DFT results

hexagonal V3PS3 [P6_3/m]
functional: r2SCAN
density: 3.79 g/cm³
energy above competing phases: 66 meV/atom
cohesive energy: 4.87 eV/atom
states at Fermi level: 0.30 per eV per atom

orthorhombic PtFeGe2 [Pmn2_1]
functional: r2SCAN
density: 10.67 g/cm³
cohesive energy: 4.72 eV/atom
states at Fermi level: 0.439 per eV per atom

monoclinic TiMnCl4 [P2/m]
functional: r2SCAN+U+rVV10
remark: the magnetic order is undecided
net magnetic moment: 0.00 μB/atom

ThCm2O5 [R-3m]
functional: r2SCAN
volume: 14.9 Å³/atom

orthorhombic InBiBa2S5 [Cmc2_1]
functional: r2SCAN
shear modulus: 21 GPa
Young's modulus: 55 GPa

monoclinic ZnCaCsCl5 [C2/c]
functional: r2SCAN+rVV10
volume: 30.7 Å³/atom

orthorhombic AlLiP2 [C222_1]
functional: r2SCANh
net magnetic moment: 0.00 μB/atom

trigonal TaUCa4O9 [P3c1]
functional: r2SCAN
formation energy: -3.38 eV/atom

monoclinic Lu2BaF8 [C2/m]
functional: PBE0
computed least direct gap: 10.30 eV
density: 7.04 g/cm³
energy above competing phases: -15 meV/atom

FeTiSiO5 [C2/c]
functional: r2SCAN
volume: 11.3 Å³/atom

tetragonal SnCs2I2Cl2 [I4/mmm]
functional: HSE06
volume: 43.9 Å³/atom

RbNi2Se2 [I4/mmm]
functional: r2SCAN+rVV10
density: 5.78 g/cm³
energy above competing phases: 42 meV/atom
cohesive energy: 3.84 eV/atom
states at Fermi level: 0.59 per eV per atom

rhombohedral Mg4KAsP2 [R-3m]
functional: r2SCAN+rVV10
density: 2.40 g/cm³
energy above competing phases: 36 meV/atom
cohesive energy: 3.08 eV/atom

orthorhombic (H3O)I·H2O [Pmc2_1]
functional: r2SCAN+rVV10
net magnetic moment: 0.00 μB/atom

LiB [R-3m]
functional: r2SCAN
density: 1.65 g/cm³
energy above competing phases: 277 meV/atom
cohesive energy: 3.84 eV/atom
states at Fermi level: 0.16 per eV per atom

orthorhombic silicon diarsenide [Pbam]
functional: r2SCAN+rVV10
density: 4.23 g/cm³
energy above competing phases: -29 meV/atom
cohesive energy: 3.75 eV/atom
observed: density 4.3 g/cm³

trigonal LaLi3P2 [P-3m1]
functional: r2SCAN
density: 3.42 g/cm³
energy above competing phases: -17 meV/atom
cohesive energy: 3.73 eV/atom

ReP [P213]
functional: PBE
shear modulus: 60 GPa
Young's modulus: 162 GPa

cubic Sc3SiC [Pm-3m]
functional: PBE
density: 3.36 g/cm³
energy above competing phases: -53 meV/atom
cohesive energy: 5.65 eV/atom
states at Fermi level: 0.49 per eV per atom

monoclinic MgH2SO4F2 [P2_1/c]
functional: r2SCAN+rVV10
net magnetic moment: 0.00 μB/atom

monoclinic Hg8Br3Cl [Cm]
functional: r2SCAN+D3
net magnetic moment: 0.00 μB/atom

tetragonal MgPr2Ge2 [P4/mbm]
functional: PBE
remark: 4f moments left out
net magnetic moment: 0.00 μB/atom

rhombohedral AlTlO2 [R32]
functional: G0W0 from r2SCAN (with r2SCAN's spin-orbit coupling added)
computed least direct gap by G0W0 with spin-orbit coupling: 4.26 eV
computed excess of the least direct gap over the band gap by G0W0 with spin-orbit coupling: 0.31 eV

orthorhombic FeKBr3 [Pnma]
functional: r2SCAN
formation energy: -1.24 eV/atom